First-principles data

r²SCAN run on Si-terminated fluorite NiSi2(111) with one adsorbed Cl atom per cell, cut with its top layer 0.78 Å above the next (Ni) layer, 151 Å² surface cell finished: mean Si-Cl bond length between added atoms and substrate = 2.08 Å